RbHgClF2 (P4/mmm) by DFT-r2SCAN -> average Bader volume per Rb atom 27.9 Å^3, average Bader volume per Hg atom 18.3 Å^3, average Bader volume per Cl atom 28.0 Å^3, average Bader volume per F atom 17.9 Å^3
PtPd₆Ba₂P (C2/m, monoclinic) by DFT-r2SCAN -> average Bader volume per Ba atom 25.7 Å^3, average Bader volume per Pd atom 20.3 Å^3, average Bader volume per Pt atom 25.0 Å^3, average Bader volume per P atom 14.5 Å^3